Computed values

At the r2SCAN meta-GGA level, the substitutional-interstitial Mn-O pair (Mn on the Ru site) in Ru [P6$_{3}$/mmc] (96-site supercell, pair distance 1.77 Å, no shared host neighbors, O coordinated to 3 Ru) (remark: the functionals find different magnetic states) shows a Mn magnetic moment of 2.64 μB and an O magnetic moment of 0.02 μB.
At the optB86b-vdW on r2SCAN geometries level, manganese diffusing by the vacancy mechanism in NbB$_{2}$ [P6/mmm] (replacing niobium, with a niobium-site vacancy as its partner) shows a μ(Mn) at the transition state of 1.92 μB.
According to r2SCAN meta-GGA, the substitutional Mn-S pair (both on Cu sites) in Cu [Fm$\bar{3}$m] (supercell of 108 sites, pair distance 4.43 Å, ideal sites 4.37 Å apart, 2 shared host neighbours) has a Mn magnetic moment of 3.92 μB and a S magnetic moment of 0.00 μB.